{"compound": "corundum-type In2O3", "system": "In self-interstitial", "method": "hybrid DFT (HSE06)", "remark": "further charges may be stable", "triple donor level (2+/3+) above Ev [eV]": 2.57, "triple donor level (2+/3+) below Ec [eV]": 0.17, "double donor level (+/2+) above Ev [eV]": 2.66, "double donor level (+/2+) below Ec [eV]": 0.07, "donor level (0/+) above Ev [eV]": 2.72, "donor ionization energy (0/+) [eV]": 0.02}
{"compound": "Ag3TaS4", "space_group": "P-43m", "system": "F dopant on a S site", "method": "hybrid DFT (HSE06)", "donor level (0/+) above Ev [eV]": 1.75, "donor ionization energy (0/+) [eV]": 1.03, "acceptor ionization energy (-/0) [eV]": 1.97, "acceptor level (-/0) below Ec [eV]": 0.81}
{"compound": "Li2B6O9F2", "space_group": "Cc", "system": "O self-interstitial", "method": "DD-RSH-CAM", "double donor level (+/2+) above Ev [eV]": 0.39, "double donor level (+/2+) below Ec [eV]": 10.91, "donor level (0/+) above Ev [eV]": 4.08, "donor ionization energy (0/+) [eV]": 7.21, "acceptor ionization energy (-/0) [eV]": 5.19, "acceptor level (-/0) below Ec [eV]": 6.10}
{"compound": "GeTa2O6", "space_group": "Cc", "system": "Ga dopant on a Ge site", "method": "hybrid DFT (HSE06)", "remark": "further charges may be stable", "transition level (-/+) above Ev [eV]": 1.77, "transition level (-/+) below Ec [eV]": 1.53}
{"compound": "Zn3Te2Se", "space_group": "Cc", "system": "Se-on-Zn antisite, 4a position with (x, y, z) = (0.03, 0.42, 0.02)", "method": "r2SCAN+rVV10 with HSE06 band edges", "remark": "further charges may be stable", "double donor level (+/2+) above Ev [eV]": 0.02, "double donor level (+/2+) below Ec [eV]": 2.20, "donor level (0/+) above Ev [eV]": 0.40, "donor ionization energy (0/+) [eV]": 1.83, "transition level (2-/0) above Ev [eV]": 1.33, "transition level (2-/0) below Ec [eV]": 0.90}
{"compound": "SbPS4", "space_group": "P-1", "system": "As dopant on a S site, 2i site at (0.2, 0.87, 0.75)", "method": "r2SCAN+rVV10 with HSE06 band edges", "donor level (0/+) above Ev [eV]": 1.02, "donor ionization energy (0/+) [eV]": 1.72, "acceptor ionization energy (-/0) [eV]": 1.04, "acceptor level (-/0) below Ec [eV]": 1.71}
{"compound": "monoclinic HfO2", "space_group": "P2_1/c", "system": "defect pair of a Si dopant on a Hf site and F in an interstitial position", "method": "DFT (r2SCAN)", "remark": "some electrons of Si_Hf–F_i(-3) may be the host's own; Si_Hf–F_i can rearrange into a lower defect", "transition level (3-/-) above Ev [eV]": 4.44}
{"compound": "ordered BeTe0.6Se0.4", "space_group": "I-4m2", "system": "Te vacancy, Wyckoff position 4f (0, 0.5, 0.64)", "method": "DD-RSH-CAM", "remark": "further charges may be stable", "double donor level (+/2+) above Ev [eV]": 1.43, "double donor level (+/2+) below Ec [eV]": 1.53, "donor level (0/+) above Ev [eV]": 1.55, "donor ionization energy (0/+) [eV]": 1.40, "transition level (2-/0) above Ev [eV]": 2.66, "transition level (2-/0) below Ec [eV]": 0.29}
{"compound": "romarchite (SnO)", "system": "tin divacancy", "method": "DFT (r2SCAN)", "remark": "the host may rearrange around v_Sn–v_Sn(-2); v_Sn–v_Sn(-4) may not be converged", "transition level (4-/2-) above Ev [eV]": 0.11}
{"compound": "Ba2SrTeO6", "space_group": "R-3", "system": "O self-interstitial", "method": "r2SCAN with HSE06 band edges", "donor level (0/+) above Ev [eV]": 1.00, "donor ionization energy (0/+) [eV]": 4.28, "transition level (2-/0) above Ev [eV]": 3.30, "transition level (2-/0) below Ec [eV]": 1.98}
{"compound": "CuAlTeS", "space_group": "Cc", "system": "S on Te's site", "method": "r2SCAN with HSE06 band edges", "transition level (2-/0) above Ev [eV]": 2.37, "transition level (2-/0) below Ec [eV]": 0.12}
{"compound": "Li2MgBr4", "space_group": "Cmmm", "system": "Se dopant on a Br site, 4j, frac. coords. 0 0.26 0.5", "method": "DD-RSH-CAM", "remark": "further charges may be stable", "transition level (+/3+) above Ev [eV]": 1.68, "transition level (+/3+) below Ec [eV]": 5.79, "donor level (0/+) above Ev [eV]": 2.48, "donor ionization energy (0/+) [eV]": 4.98, "acceptor ionization energy (-/0) [eV]": 2.87, "acceptor level (-/0) below Ec [eV]": 4.59}